Simulation summary

hexagonal BiAlO3 (P6_3/mmc, hexagonal) was studied in PBE, where its formation energy from the elements equals -1.90 eV/atom.

InTe (P-6m2) was studied in optB88-vdW, where its formation energy from the elements equals -0.35 eV/atom. In experiments on InTe (I4/mcm), the formation enthalpy is -17.2 kcal/mol (298 K).